{"compound": "porous OSG (SiCOH) with CH3/Si = 2/3 (Si27C18O45H54 cell)", "system": "one triplet O2 molecule, at one cell's lowest site, centred 2.6 Å from the nearest atom of the undisturbed glass, closest contact O to H 2.58 Å, at rest", "method": "r2SCAN+rVV10", "remark": "the glass is a bond-switching model; the search can miss sites where the gas takes an electron or reacts", "highest harmonic normal-mode frequency of the gas species with the glass network fixed [cm^-1]": 1630, "harmonic wavenumber ν̃ of the 2nd highest guest mode in a rigid glass matrix [cm^-1]": 90, "3rd highest harmonic frequency from the guest-only partial Hessian [cm^-1]": 70, "harmonic vibrational frequency of the guest's 4th highest mode with the glass atoms frozen [cm^-1]": 50, "harmonic vibrational frequency of the guest's 5th highest mode with the glass atoms frozen [cm^-1]": 50}
{"compound": "amorphous SiC:H with a hydrogen content of 42 at.% (simulation cell Si40C44H60)", "system": "one Ne atom, at one cell's lowest site, centred 2.37 Å from the nearest atom of the undisturbed glass, closest contact Ne to H 2.42 Å, at rest", "method": "r2SCAN+rVV10", "remark": "the glass is a bond-switching model", "highest harmonic normal-mode frequency of the gas species with the glass network fixed [cm^-1]": 130, "harmonic wavenumber ν̃ of the 2nd highest guest mode in a rigid glass matrix [cm^-1]": 80, "3rd highest harmonic frequency from the guest-only partial Hessian [cm^-1]": 60}
{"compound": "amorphous hydrogenated silicon nitride (SiN:H) with 20 atomic percent hydrogen (simulation cell Si44N62H26)", "system": "one Xe atom, at one cell's bottleneck, in a ring of 7 Si and 7 N atoms, centred 1.71 Å from the nearest atom of the undisturbed glass, closest contact Xe to H 2.51 Å, at the transition state", "method": "r2SCAN+rVV10", "remark": "the glass is a bond-switching model; bonds of the glass change", "highest harmonic normal-mode frequency of the gas species with the glass network fixed [cm^-1]": 210, "harmonic wavenumber ν̃ of the 2nd highest guest mode in a rigid glass matrix [cm^-1]": 150}
{"compound": "methylated silica glass (SiCOH) with three Si atoms per methyl group (simulation cell Si30C10O55H30)", "system": "one CH4 molecule, at one cell's bottleneck, centred 1.27 Å from the nearest atom of the undisturbed glass, closest contact H to H 2.01 Å, at the transition state", "method": "r2SCAN+rVV10", "remark": "the glass is a bond-switching model", "harmonic vibrational frequency of the guest's 7th highest mode with the glass atoms frozen [cm^-1]": 1330, "harmonic vibrational frequency of the guest's 8th highest mode with the glass atoms frozen [cm^-1]": 1320, "harmonic vibrational frequency of the guest's 9th highest mode with the glass atoms frozen [cm^-1]": 1310, "harmonic vibrational frequency of the guest's 10th highest mode with the glass atoms frozen [cm^-1]": 300, "harmonic vibrational frequency of the guest's 11th highest mode with the glass atoms frozen [cm^-1]": 260, "harmonic vibrational frequency of the guest's 12th highest mode with the glass atoms frozen [cm^-1]": 220}
{"compound": "amorphous SiOCN with 11 at.% H (Si40O40N18C10H14 model)", "system": "one H2O molecule, at one cell's bottleneck, in a ring of 9 Si, 2 C, 2 N and 5 O atoms, centred 2.24 Å from the nearest atom of the undisturbed glass, closest contact O to H 2.26 Å, at the transition state", "method": "r2SCAN+rVV10", "remark": "the glass is a bond-switching model; for the intact gas, which may also react with the glass", "highest harmonic normal-mode frequency of the gas species with the glass network fixed [cm^-1]": 3830, "harmonic wavenumber ν̃ of the 2nd highest guest mode in a rigid glass matrix [cm^-1]": 3730, "3rd highest harmonic frequency from the guest-only partial Hessian [cm^-1]": 1610, "harmonic vibrational frequency of the guest's 4th highest mode with the glass atoms frozen [cm^-1]": 440, "harmonic vibrational frequency of the guest's 5th highest mode with the glass atoms frozen [cm^-1]": 350, "harmonic vibrational frequency of the guest's 6th highest mode with the glass atoms frozen [cm^-1]": 280}
{"compound": "amorphous SiO2", "system": "one Ne atom, at one cell's lowest site, centred 3.02 Å from the nearest atom of the undisturbed glass, closest contact Ne to O 3.04 Å, at rest", "method": "r2SCAN+rVV10", "remark": "a learned potential made the glass", "highest harmonic normal-mode frequency of the gas species with the glass network fixed [cm^-1]": 70, "harmonic wavenumber ν̃ of the 2nd highest guest mode in a rigid glass matrix [cm^-1]": 40}
{"compound": "amorphous hydrogenated silicon with 10 at.% hydrogen content (simulated as H12Si108)", "system": "one H2 molecule, at one cell's bottleneck, in a ring of 12 Si atoms, centred 1.46 Å from the nearest atom of the undisturbed glass, closest contact H to H 1.70 Å, at the transition state", "method": "r2SCAN+rVV10", "remark": "a learned potential made the glass; for the intact gas, which may also react with the glass", "highest harmonic normal-mode frequency of the gas species with the glass network fixed [cm^-1]": 4310, "harmonic wavenumber ν̃ of the 2nd highest guest mode in a rigid glass matrix [cm^-1]": 800, "3rd highest harmonic frequency from the guest-only partial Hessian [cm^-1]": 610, "harmonic vibrational frequency of the guest's 4th highest mode with the glass atoms frozen [cm^-1]": 390, "harmonic vibrational frequency of the guest's 5th highest mode with the glass atoms frozen [cm^-1]": 200}
{"compound": "sp²-bonded a-BN", "system": "one HCl molecule, at one cell's lowest site, centred 2.8 Å from the nearest atom of the undisturbed glass, closest contact H to N 2.34 Å, at rest", "method": "r2SCAN+rVV10", "remark": "the glass is a bond-switching model; for the intact gas, which may also react with the glass", "highest harmonic normal-mode frequency of the gas species with the glass network fixed [cm^-1]": 2700, "harmonic wavenumber ν̃ of the 2nd highest guest mode in a rigid glass matrix [cm^-1]": 480, "3rd highest harmonic frequency from the guest-only partial Hessian [cm^-1]": 390, "harmonic vibrational frequency of the guest's 4th highest mode with the glass atoms frozen [cm^-1]": 180, "harmonic vibrational frequency of the guest's 5th highest mode with the glass atoms frozen [cm^-1]": 130, "harmonic vibrational frequency of the guest's 6th highest mode with the glass atoms frozen [cm^-1]": 100}
{"compound": "organosilicate glass (SiCOH) with one methyl group to each Si (modelled as Si22C22O33H66)", "system": "one CH4 molecule, at one cell's lowest site, centred 2.64 Å from the nearest atom of the undisturbed glass, closest contact H to H 2.31 Å, at rest", "method": "r2SCAN+rVV10", "remark": "the glass is a bond-switching model", "harmonic vibrational frequency of the guest's 13th highest mode with the glass atoms frozen [cm^-1]": 140, "harmonic vibrational frequency of the guest's 14th highest mode with the glass atoms frozen [cm^-1]": 120, "harmonic vibrational frequency of the guest's 15th highest mode with the glass atoms frozen [cm^-1]": 100}
{"compound": "amorphous organosilica (SiCOH) with a quarter of its siloxane linkages replaced by Si-CH2-Si (represented by Si32C16O48H32)", "system": "one Xe atom, at one cell's lowest site, centred 3.44 Å from the nearest atom of the undisturbed glass, closest contact Xe to H 3.44 Å, at rest", "method": "r2SCAN+rVV10", "remark": "the glass is a bond-switching model", "highest harmonic normal-mode frequency of the gas species with the glass network fixed [cm^-1]": 30, "harmonic wavenumber ν̃ of the 2nd highest guest mode in a rigid glass matrix [cm^-1]": 20, "3rd highest harmonic frequency from the guest-only partial Hessian [cm^-1]": 10}
{"compound": "hydrogenated amorphous SiCN with 21 atomic percent hydrogen (simulated as Si46N32C26H28)", "system": "one He atom, at one cell's lowest site, centred 2.37 Å from the nearest atom of the undisturbed glass, closest contact He to H 2.39 Å, at rest", "method": "r2SCAN+rVV10", "remark": "the glass is a bond-switching model", "highest harmonic normal-mode frequency of the gas species with the glass network fixed [cm^-1]": 190, "harmonic wavenumber ν̃ of the 2nd highest guest mode in a rigid glass matrix [cm^-1]": 90, "3rd highest harmonic frequency from the guest-only partial Hessian [cm^-1]": 70}
{"compound": "fluorosilicate glass (SiOF) with 7% F (modelled as Si36F8O68)", "system": "one HF molecule, at one cell's bottleneck, centred 2.65 Å from the nearest atom of the undisturbed glass, closest contact H to O 2.19 Å, at the transition state", "method": "r2SCAN+rVV10", "remark": "the glass is a bond-switching model; the gas only turns or shifts at the saddle", "highest harmonic normal-mode frequency of the gas species with the glass network fixed [cm^-1]": 3940, "harmonic wavenumber ν̃ of the 2nd highest guest mode in a rigid glass matrix [cm^-1]": 460, "3rd highest harmonic frequency from the guest-only partial Hessian [cm^-1]": 190, "harmonic vibrational frequency of the guest's 4th highest mode with the glass atoms frozen [cm^-1]": 140, "harmonic vibrational frequency of the guest's 5th highest mode with the glass atoms frozen [cm^-1]": 90}
{"compound": "amorphous Si4O5N2", "system": "one NH3 molecule, at one cell's bottleneck, in a ring of 6 Si, 1 N and 5 O atoms, centred 1.67 Å from the nearest atom of the undisturbed glass, closest contact H to O 1.78 Å, at the transition state", "method": "r2SCAN+rVV10", "remark": "a learned potential made the glass", "harmonic vibrational frequency of the guest's 7th highest mode with the glass atoms frozen [cm^-1]": 870, "harmonic vibrational frequency of the guest's 8th highest mode with the glass atoms frozen [cm^-1]": 780, "harmonic vibrational frequency of the guest's 9th highest mode with the glass atoms frozen [cm^-1]": 500, "harmonic vibrational frequency of the guest's 10th highest mode with the glass atoms frozen [cm^-1]": 400, "harmonic vibrational frequency of the guest's 11th highest mode with the glass atoms frozen [cm^-1]": 200}
{"compound": "Sc2O3 glass", "system": "one H2O molecule, at one cell's lowest site, centred 1.94 Å from the nearest atom of the undisturbed glass, closest contact H to O 1.26 Å, at rest", "method": "r2SCAN+rVV10", "remark": "a learned potential made the glass; bonds of the glass change; for the intact gas, which may also react with the glass", "highest harmonic normal-mode frequency of the gas species with the glass network fixed [cm^-1]": 2960, "harmonic wavenumber ν̃ of the 2nd highest guest mode in a rigid glass matrix [cm^-1]": 1590, "3rd highest harmonic frequency from the guest-only partial Hessian [cm^-1]": 1300, "harmonic vibrational frequency of the guest's 4th highest mode with the glass atoms frozen [cm^-1]": 1240, "harmonic vibrational frequency of the guest's 5th highest mode with the glass atoms frozen [cm^-1]": 1110, "harmonic vibrational frequency of the guest's 6th highest mode with the glass atoms frozen [cm^-1]": 1020}
{"compound": "non-crystalline SiO2 with 1 mol of OH per 6 mol of Si (simulation cell Si36O75H6)", "system": "one HCl molecule, at one cell's lowest site, centred 2.49 Å from the nearest atom of the undisturbed glass, closest contact H to O 1.69 Å, at rest", "method": "r2SCAN+rVV10", "remark": "the glass is a bond-switching model", "highest harmonic normal-mode frequency of the gas species with the glass network fixed [cm^-1]": 2280, "harmonic wavenumber ν̃ of the 2nd highest guest mode in a rigid glass matrix [cm^-1]": 760, "3rd highest harmonic frequency from the guest-only partial Hessian [cm^-1]": 560, "harmonic vibrational frequency of the guest's 4th highest mode with the glass atoms frozen [cm^-1]": 160, "harmonic vibrational frequency of the guest's 5th highest mode with the glass atoms frozen [cm^-1]": 130, "harmonic vibrational frequency of the guest's 6th highest mode with the glass atoms frozen [cm^-1]": 80}
{"compound": "hydrogenated amorphous SiCN with 39 atomic percent hydrogen (simulated as Si36N22C28H54)", "system": "one Kr atom, at one cell's lowest site, centred 2.37 Å from the nearest atom of the undisturbed glass, closest contact Kr to H 2.42 Å, at rest", "method": "r2SCAN+rVV10", "remark": "the glass is a bond-switching model", "highest harmonic normal-mode frequency of the gas species with the glass network fixed [cm^-1]": 90, "harmonic wavenumber ν̃ of the 2nd highest guest mode in a rigid glass matrix [cm^-1]": 80, "3rd highest harmonic frequency from the guest-only partial Hessian [cm^-1]": 70}
{"compound": "amorphous Si28B6P4O75 (BPSG, 3 B : 2 P : 14 Si)", "system": "one He atom, at one cell's lowest site, centred 2.92 Å from the nearest atom of the undisturbed glass, closest contact He to O 2.94 Å, at rest", "method": "r2SCAN+rVV10", "remark": "the glass is a bond-switching model", "highest harmonic normal-mode frequency of the gas species with the glass network fixed [cm^-1]": 130, "harmonic wavenumber ν̃ of the 2nd highest guest mode in a rigid glass matrix [cm^-1]": 70}
{"compound": "Al3O3N glass", "system": "one H2O molecule, at one cell's lowest site, centred 2.27 Å from the nearest atom of the undisturbed glass, closest contact H to O 1.58 Å, at rest", "method": "r2SCAN+rVV10", "remark": "a learned potential made the glass; for the intact gas, which may also react with the glass", "harmonic vibrational frequency of the guest's 7th highest mode with the glass atoms frozen [cm^-1]": 360, "harmonic vibrational frequency of the guest's 8th highest mode with the glass atoms frozen [cm^-1]": 310, "harmonic vibrational frequency of the guest's 9th highest mode with the glass atoms frozen [cm^-1]": 250}
{"compound": "amorphous SiBCN with 8% H (modelled as Si28B24N54C8H10)", "system": "one H2 molecule, at one cell's bottleneck, in a ring of 8 Si, 3 B and 11 N atoms, centred 1.91 Å from the nearest atom of the undisturbed glass, closest contact H to H 1.86 Å, at the transition state", "method": "r2SCAN+rVV10", "remark": "the glass is a bond-switching model; for the intact gas, which may also react with the glass", "highest harmonic normal-mode frequency of the gas species with the glass network fixed [cm^-1]": 4340, "harmonic wavenumber ν̃ of the 2nd highest guest mode in a rigid glass matrix [cm^-1]": 760, "3rd highest harmonic frequency from the guest-only partial Hessian [cm^-1]": 610, "harmonic vibrational frequency of the guest's 4th highest mode with the glass atoms frozen [cm^-1]": 470, "harmonic vibrational frequency of the guest's 5th highest mode with the glass atoms frozen [cm^-1]": 360}
{"compound": "amorphous ZrO2", "system": "one H2 molecule, at one cell's bottleneck, centred 1.32 Å from the nearest atom of the undisturbed glass, closest contact H to O 1.65 Å, at the transition state", "method": "r2SCAN+rVV10", "remark": "a learned potential made the glass; bonds of the glass change; for the intact gas, which may also react with the glass; the gas reacts beyond the saddle; a lower path may be missing", "highest harmonic normal-mode frequency of the gas species with the glass network fixed [cm^-1]": 3670, "harmonic wavenumber ν̃ of the 2nd highest guest mode in a rigid glass matrix [cm^-1]": 1210, "3rd highest harmonic frequency from the guest-only partial Hessian [cm^-1]": 1040, "harmonic vibrational frequency of the guest's 4th highest mode with the glass atoms frozen [cm^-1]": 920, "harmonic vibrational frequency of the guest's 5th highest mode with the glass atoms frozen [cm^-1]": 590}
{"compound": "Nb2O5 glass", "system": "one He atom, at one cell's lowest site, centred 2.78 Å from the nearest atom of the undisturbed glass, closest contact He to O 2.81 Å, at rest", "method": "r2SCAN+rVV10", "remark": "a learned potential made the glass", "highest harmonic normal-mode frequency of the gas species with the glass network fixed [cm^-1]": 200, "harmonic wavenumber ν̃ of the 2nd highest guest mode in a rigid glass matrix [cm^-1]": 140, "3rd highest harmonic frequency from the guest-only partial Hessian [cm^-1]": 110}
{"compound": "H-free amorphous silicon oxycarbide with 9 at.% C (Si42C10O64 model)", "system": "one CH4 molecule, at one cell's lowest site, centred 3.15 Å from the nearest atom of the undisturbed glass, closest contact H to O 2.77 Å, at rest", "method": "r2SCAN+rVV10", "remark": "the glass is a bond-switching model", "highest harmonic normal-mode frequency of the gas species with the glass network fixed [cm^-1]": 3140, "harmonic wavenumber ν̃ of the 2nd highest guest mode in a rigid glass matrix [cm^-1]": 3120, "3rd highest harmonic frequency from the guest-only partial Hessian [cm^-1]": 3100, "harmonic vibrational frequency of the guest's 4th highest mode with the glass atoms frozen [cm^-1]": 3000, "harmonic vibrational frequency of the guest's 5th highest mode with the glass atoms frozen [cm^-1]": 1540, "harmonic vibrational frequency of the guest's 6th highest mode with the glass atoms frozen [cm^-1]": 1540}
{"compound": "Si32P4O74 supercell representing PSG with Si/P = 8", "system": "one He atom, at one cell's bottleneck, in a ring of 12 Si, 1 P and 13 O atoms, centred 2.22 Å from the nearest atom of the undisturbed glass, closest contact He to O 2.33 Å, at the transition state", "method": "r2SCAN+rVV10", "remark": "the glass is a bond-switching model", "highest harmonic normal-mode frequency of the gas species with the glass network fixed [cm^-1]": 380, "harmonic wavenumber ν̃ of the 2nd highest guest mode in a rigid glass matrix [cm^-1]": 290}
{"compound": "Al2SiO5 glass", "system": "one triplet O2 molecule, at one cell's lowest site, centred 2.53 Å from the nearest atom of the undisturbed glass, closest contact O to O 2.70 Å, at rest", "method": "r2SCAN+rVV10", "remark": "a learned potential made the glass; the search can miss sites where the gas takes an electron or reacts", "highest harmonic normal-mode frequency of the gas species with the glass network fixed [cm^-1]": 1610, "harmonic wavenumber ν̃ of the 2nd highest guest mode in a rigid glass matrix [cm^-1]": 200, "3rd highest harmonic frequency from the guest-only partial Hessian [cm^-1]": 180, "harmonic vibrational frequency of the guest's 4th highest mode with the glass atoms frozen [cm^-1]": 110, "harmonic vibrational frequency of the guest's 5th highest mode with the glass atoms frozen [cm^-1]": 90, "harmonic vibrational frequency of the guest's 6th highest mode with the glass atoms frozen [cm^-1]": 70}